First-principles data

Calculations on AgNaClBr [No. 160] (+1.5% (0001) biaxial strain, out-of-plane dimension fixed) with DFT (PBEsol) yield a ⟨dNN⟩ of 2.816 Å, a shortest center-to-vertex distance in the Na coordination polyhedron of 2.817 Å and a longest Na–X distance (X = first-shell neighbor) of 3.008 Å.
With DFT (PBEsol), we obtain for a sheet of GaSBr (biaxially strained in plane by +0.5%) a ⟨dNN⟩ of 2.445 Å, a z_max − z_min of the atomic positions of 5.531 Å, a shortest center-to-vertex distance in the Ga coordination polyhedron of 2.394 Å and a longest Ga–X distance (X = first-shell neighbor) of 2.547 Å.
With DFT (PBE), we obtain for HfTa3C4 [Pm-3m] (on the lattice of Ta3NbC4) a ⟨dNN⟩ of 2.240 Å and a ⟨dNN⟩ (Hf site, 6-fold coordination) of 2.240 Å.
Calculations on a sheet of SbVSe4 (+1.6% uniaxial strain in its plane, at right angles to a shortest lattice vector, other dimensions held) with DFT (PBEsol) yield a ⟨dNN⟩ of 2.523 Å, a z_max − z_min of the atomic positions of 3.057 Å, a shortest center-to-vertex distance in the Sb coordination polyhedron of 2.744 Å and a longest Sb–X distance (X = first-shell neighbor) of 2.747 Å.
With DFT (PBE), we obtain for NbW2TiSi4 [No. 25] (+2.4% axial strain along [100] at fixed cross-section) a ⟨dNN⟩ of 2.594 Å, a shortest center-to-vertex distance in the Si coordination polyhedron of 2.565 Å and a longest Si–X distance (X = first-shell neighbor) of 3.089 Å.
With DFT (PBEsol), we obtain for a sheet of Mo2TiSe6 a ⟨dNN⟩ of 2.502 Å, a z_max − z_min of the atomic positions of 3.604 Å, a lattice parameter along the a axis of 3.303 Å, a unit cell dimension b of 17.40 Å and a ⟨dNN⟩ (Se site, 3-fold coordination) of 2.538 Å.
With DFT (PBE), we obtain for TaCrN2 [Imm2] (on the lattice of TaWN2) a ⟨dNN⟩ of 2.174 Å and a ⟨dNN⟩ (Cr site, 6-fold coordination) of 2.226 Å.
With DFT (PBE), we obtain for CdInAlO4 [Imma] (+4.5% biaxial strain in the (001) plane, other dimensions held) a ⟨dNN⟩ of 2.068 Å, a shortest center-to-vertex distance in the O coordination polyhedron of 1.954 Å and a longest O–X distance (X = first-shell neighbor) of 2.328 Å.
With PBE+D3(BJ), we obtain for WSbBr [No. 187] (in the WAsBr lattice) a ⟨dNN⟩ of 2.695 Å and a ⟨dNN⟩ (Sb site, 3-fold coordination) of 2.762 Å.
With DFT (r2SCAN), we obtain for Pb5Ge11 [No. 156] (in the Sn5Ge11 lattice) a ⟨dNN⟩ of 2.533 Å and a ⟨dNN⟩ (Pb site, 4-fold coordination) of 2.637 Å.
With DFT (r2SCAN), we obtain for a sheet of CdSeMoO6 (biaxially strained in plane by -3%) a ⟨dNN⟩ of 1.803 Å, a z_max − z_min of the atomic positions of 8.069 Å, a shortest center-to-vertex distance in the Cd coordination polyhedron of 2.192 Å and a longest Cd–X distance (X = first-shell neighbor) of 2.192 Å.
Calculations on cubic BaTiO3 [Pm-3m] (+0.75% shear strain between [110] and [001]) with DFT (PBEsol) yield a ⟨dNN⟩ of 2.154 Å, a shortest center-to-vertex distance in the O coordination polyhedron of 1.991 Å and a longest O–X distance (X = first-shell neighbor) of 1.991 Å.
With DFT (PBEsol), we obtain for a sheet of PbSe (lead selenide) (biaxially strained in plane by -2%) a ⟨dNN⟩ of 2.805 Å, a z_max − z_min of the atomic positions of 2.821 Å, a shortest center-to-vertex distance in the Pb coordination polyhedron of 2.805 Å and a longest Pb–X distance (X = first-shell neighbor) of 2.995 Å.
Calculations on MoVSe2Te2 [No. 156] (in the TaMoSe2Te2 lattice) with PBE+D3(BJ) yield a ⟨dNN⟩ of 2.587 Å and a ⟨dNN⟩ (V site, 6-fold coordination) of 2.599 Å.
With DFT (PBEsol), we obtain for Rb2TeO3 (rubidium tellurite) [No. 12] (+2% (010) biaxial strain, out-of-plane dimension fixed) a ⟨dNN⟩ of 2.213 Å, a shortest center-to-vertex distance in the O coordination polyhedron of 1.872 Å and a longest O–X distance (X = first-shell neighbor) of 1.875 Å.
With DFT (PBEsol), we obtain for ordered CdS0.125Se0.875 [No. 6] (+6.75% shear, axes [100] and [001]) a ⟨dNN⟩ of 2.608 Å, a shortest center-to-vertex distance in the Se coordination polyhedron of 2.625 Å and a longest Se–X distance (X = first-shell neighbor) of 2.659 Å.
With DFT (PBE), we obtain for NiIr2TiSi4 [No. 6] (+3.38% shear, axes [100] and [010]) a ⟨dNN⟩ of 2.355 Å, a shortest center-to-vertex distance in the Ir coordination polyhedron of 2.322 Å and a longest Ir–X distance (X = first-shell neighbor) of 2.727 Å.
Calculations on SnNiMn5Ge [No. 38] (-1.5% axial strain along [001] at fixed cross-section) with DFT (PBE) yield a ⟨dNN⟩ of 2.502 Å, a shortest center-to-vertex distance in the Ni coordination polyhedron of 2.501 Å and a longest Ni–X distance (X = first-shell neighbor) of 2.766 Å.
With PBE+D3(BJ), we obtain for MoNbSe2S2 [No. 156] (-1.5% axial strain along [1-100] at fixed cross-section) a ⟨dNN⟩ of 2.464 Å, a shortest center-to-vertex distance in the Mo coordination polyhedron of 2.405 Å and a longest Mo–X distance (X = first-shell neighbor) of 2.537 Å.
With DFT (PBEsol), we obtain for HfSnO4 [P21/c] (on the lattice of HfVO4) a ⟨dNN⟩ of 2.005 Å and a ⟨dNN⟩ (Sn site, 6-fold coordination) of 2.010 Å.
With DFT-LDA, we obtain for ordered Sn0.25Si0.75 [No. 156] (+1.6% axial strain along [11-20] at fixed cross-section) a ⟨dNN⟩ of 2.413 Å, a shortest center-to-vertex distance in the Si coordination polyhedron of 2.355 Å and a longest Si–X distance (X = first-shell neighbor) of 2.587 Å.
Calculations on AgLaO2 [No. 166] (in the LuAgO2 lattice) with DFT (r2SCAN) yield a ⟨dNN⟩ of 2.037 Å and a ⟨dNN⟩ (La site, 6-fold coordination) of 2.287 Å.
Calculations on BiMn2I [No. 156] with DFT (PBE) (remark: doubtful) yield a ⟨dNN⟩ of 2.895 Å.
Calculations on Ba3Al2Si2 [Immm] (+1% biaxial strain in the (001) plane, other dimensions held) with DFT (r2SCAN) yield a ⟨dNN⟩ of 2.989 Å, a shortest center-to-vertex distance in the Al coordination polyhedron of 2.563 Å and a longest Al–X distance (X = first-shell neighbor) of 2.602 Å.